DFT results

Task: estimate the rev-vdW-DF2//r2SCAN+rVV10 result for the etch step (*Ge)2GeCl2 + HCl(g) → (*Ge)GeCl3 + *GeH (HCl breaking the Ge-Ge back bond; once the site has reacted with 1 HCl) on Si0.5Ge0.5(100)-(2×1), with one Cl on each dimer atom (at the Ge that starts bonded to Cl at 2.17, Cl at 2.18, Ge at 2.45 and Ge at 2.46 Å, whose 2.46 Å bond breaks, 1.22 nm² cell) (remark: r2SCAN+rVV10 missed its lab check on barriers; includes the strain of a crowded layer; one random arrangement of the alloy).
Answer: forward barrier from the adsorbed state 1.40 eV, transition state energy E_TS referenced to the free reactants 1.22 eV, backward activation energy E_a,b 1.41 eV and overall forward barrier (maximum energy rise between any two states in reaction order) 1.40 eV

Task: estimate the rev-vdW-DF2//r2SCAN+rVV10 result for the reaction N-H* + Ga(NMe2)3 → N-Ga(NMe2)2* + HNMe2 (first ligand exchange) on GaN (10-10) surface, NH2:Ga = 1:1 and H:N = 1:1 in the top layer, NH2 on Ga and H on N (cell cross-section 0.99 nm² parallel to the surface) (remark: r2SCAN+rVV10 missed its lab check on barriers).
Answer: E_a (relative to the adsorbed state) 0.75 eV, relative energy of the transition state (zero = separated reactants) -0.33 eV and reverse activation barrier measured from the adsorbed final state 0.25 eV

Task: estimate the r2SCAN+rVV10 result for the etch step (*NH)2(*O)Si(OH) + HCl(g) → (*NH)2(*O)SiCl + H2O(g) (HCl replacing OH) on a-Si2N2O (1.7 NH2 nm⁻², 3.4 OH nm⁻², 3.4 NH nm⁻²) (site: Si, initial bonds: O 1.62 Å, O 1.66 Å, N 1.70 Å, N 1.73 Å, bond broken: 1.62 Å, cell area: 1.18 nm²) (remark: this method missed its lab check on barriers; a proton is already shared or passed in the adsorbed state; its edge-sharing tetrahedra may be unusually reactive; one patch of a glass that a learned potential made; one site of one small amorphous model; the surface is metastable, as it has a lower form).
Answer: forward barrier from the adsorbed state 1.69 eV

Task: estimate the HSE06-D3(BJ)//r2SCAN+rVV10 result for the ligand transfer F* + AlCl(CH3)2 → Cl* + AlF(CH3)2, which hands Cl to a top Zr atom (originally bonded to 6 F) on amorphous ZrF4 model (simulation cell with a 1.39 nm² cross-section parallel to the surface) (remark: r2SCAN+rVV10 missed its lab check on barriers; a higher saddle may lie on the way; a lower path may exist; one site of one small amorphous model).
Answer: activation energy E_a, referenced to the adsorbed state 0.54 eV, apparent activation barrier relative to the separated reactants -1.00 eV and reverse reaction barrier with the products still adsorbed 0.41 eV

Task: estimate the r2SCAN+rVV10 result for the reaction PH3(g) → PH2* + H* (dissociative adsorption) at two top atoms that face each other across a trough (bare Si and bare Si) on otherwise H-covered Si(110) (1.25 nm² cell) (remark: this method missed its lab check on barriers; no saddle was found; the barrier from the intact adsorbed state is unknown).
Answer: activation barrier relative to the start of the reaction pathway 0.00 eV

Q: What does r2SCAN+rVV10 give for the reaction NH3(g) → NH2* + H* (dissociative adsorption; NH2 goes to the In atom and H to the N atom) at two bonded surface atoms (bare In and bare N) on clean InN(11-20) (1.40 nm² cell) (remark: this method missed its lab check on barriers)?
A: The E_a (relative to the adsorbed state) is 1.21 eV, the relative energy of the transition state (zero = separated reactants) is -0.35 eV and the ΔE‡_rev is 1.03 eV.

Task: estimate the RPBE//r2SCAN+rVV10 result for the reaction SbH* → Sb* + H* (decomposition of an adsorbed fragment; the group's H moves to a surface Ge atom that is three or more bonds from its site) bridging neighbouring atoms of two dimers in one row (Ge and Ge) on otherwise adsorbate-free Ge(001)-(2×1) (cell cross-section 2.56 nm² parallel to the surface) (remark: r2SCAN+rVV10 missed its lab check on barriers).
Answer: activation energy E_a 1.16 eV and ΔE‡_rev 1.38 eV

Q: What does rev-vdW-DF2//r2SCAN+rVV10 give for the reaction N-H* + N-Zr(NMe2)3* → (N)2Zr(NMe2)2* + HNMe2 (later ligand exchange; following N-H* + Zr(NMe2)4 → N-Zr(NMe2)3* + HNMe2; the grafted Zr is bonded to one NH and one NH2 of the surface) on β-Si3N4(0001) terminated with 6.0 NH2 and 6.0 NH groups per nm² (calculated in a cell of 1.50 square nanometers) (remark: r2SCAN+rVV10 missed its lab check on barriers; may be largely strain)?
A: The E_a is 0.62 eV, the E(TS) − E(adsorbed products) is 0.62 eV and the effective barrier with desorption included (largest climb from any state to a later one along the reaction path) is 0.65 eV.